Calculated properties

r²SCAN on r²SCAN+rVV10 geometries gives a free-standing HfO2 slab (parent phase: tetragonal P42/nmc, orientation: (001), cation layers: 6) (atomic oxygen chemisorbed as peroxide, 1 per side in each 25 Å² surface cell, axes of the 3.6 × 3.6 × 5.2 Å cell) (remark: not checked against measurements; it may have no barrier to the lower form; only metastable) a specific surface energy (mean of both faces, relative to the crystal and free O2 at 0 K) of 1.5 J m⁻², a ΔE vs. bulk m-phase (P21/c) and free O2 at 0 K of 555.9 meV per cation, an oxygen adsorption energy E_ads per adatom in the peroxo configuration, with respect to the clean film and O2 (exothermic if negative) of 0.093 eV and an absolute vacuum-level difference between the two surfaces of 0.11 eV. rev-vdW-DF2//r²SCAN+rVV10 predicts that the reaction HfCp(NMe2)3 → Hf(C5H5)(NMe2)2* + NMe2* (HfCp(NMe2)3 = (cyclopentadienyl)tris(dimethylamido)hafnium) at a full inhibitor layer of ethanethiol (bound by EtSH → C2H5S* + ½ H2; 6.3 per nm²) on bare Ru(0001) (1.57 nm² cell) (remark: not checked against measurements; from a constrained structure, not a true saddle) has a transition-state level, with the zero of energy at the separated reactants of 5.55 eV, a barrier height measured from the adsorbed state of 6.09 eV and a transition-state destabilization by the inhibitor (positive if raised), inhibited minus uninhibited surface at their respective best sites of 7.33 eV. rev-vdW-DF2 predicts that Cd substitutional at the Ga site of freestanding single-layer GaS (remark: not checked against measurements) has a formation energy when neutral (from hcp Cd and solid Ga) of 1.39 eV. DD-PBE0 gives vacant O site in amorphous InGaZnO4 (270 K/ps quench) (number of atoms: 168, sample index: 2, Fermi level: CBM, reference: ½O2) (remark: a learned potential made the glass; not checked against measurements; corrected for the glass's own relaxation) a sum of the lowest formation energy and the long-range migration barrier, charge +2 of 4.48 eV. LDA gives wurtzite-type AlN with calcium substituted on 16.7% and titanium on 16.7% of the cation sites ((0001) film, ε_xx = ε_yy = -1%, single SQS cell (Al32Ca8Ti8N48), single ferroelectric domain) (remark: not checked against measurements) a C11 of 294 GPa, a C12 of 147 GPa, a C13 of 124 GPa, a C33 of 251 GPa and a C44 of 77 GPa. GGA-PBEsol gives Pd5Ga3 [Pbam, No. 55] (r²SCAN geometry, c < a < b setting) a ballistic-limit conductance per cross-sectional area, current crossing the (111) plane of 0.442 ×10¹⁵ S/m². r²SCAN (VASP) gives interstitial Au at the intrinsic stacking fault on (111) in Si [Fd-3m] (charge +1) (remark: not checked against measurements) a defect–fault interaction energy at the energetically preferred fault site, negative if attractive of -0.310 eV. TASK predicts that a stack of HfO2 on Ge(001) (interface 1, the upper (001) face of Ge against HfO2) (remark: one small model of the interface; the same calculation in HSE06 missed its lab check) has a ΔE_V = E_V(Ge) − E_V(a-HfO2) of 1.47 eV and a conduction-band discontinuity ΔE_c, amorphous HfO2 minus Ge of 3.13 eV. PBE0-D3(BJ) predicts that gaseous ScCp2(hmds) (hmds: bis(trimethylsilyl)amido) has a closest Sc-C separation between the central atom and its ligands of 2.474 Å, a d_max(Sc-C), center to ligand of 2.506 Å, a Sc-N bond length (central atom to ligand) of 2.062 Å, an IAO net atomic charge on the central scandium atom of 1.31 e and a QTAIM atomic charge q(Sc) at the central atom of 1.88 e. r²SCAN+rVV10 predicts that the reaction O-Zr(NMe2)3* → O-Zr(NMe2)(NMeCH2)* + HNMe2 (hydrogen transfer between ligands; following O-H* + Zr(NMe2)4 → O-Zr(NMe2)3* + HNMe2; the grafted Zr is bonded to one O and one OH of the surface) on hydroxylated α-cristobalite SiO2(101) with 4.9 single silanols per nm² (surface cell area 1.63 nm²) (remark: not checked against measurements; a lower path may exist) has an E_a of 1.32 eV. rev-vdW-DF2 predicts that BH3 adsorbed on the Ni (111) facet (remark: this method missed its lab check on binding energies) has a Gibbs free energy change on adsorption (harmonic) at 200 °C and 10 Pa of -1.10 eV, a Gibbs free energy change on adsorption (harmonic) at 300 °C and 10 Pa of -0.86 eV and a Gibbs free energy change on adsorption (harmonic) at 400 °C and 10 Pa of -0.61 eV. ωB97M-V//ωB97X-D3(BJ) gives gaseous GeMe2Br (name: bromodimethylgermanium) (remark: not checked against measurements) a vertical ionization potential of 7.90 eV, an IE_ad of 6.85 eV, a VEA of 1.28 eV, an adiabatic electron affinity of 2.14 eV and a vertical electron detachment energy of the anion of 2.72 eV.